With HSE, we obtain for tetragonal Mg3BN3 (P4/mmm, tetragonal) (ε_biax = +3% in the (001) plane, all other strains zero) a calculated bandgap of 1.0 eV.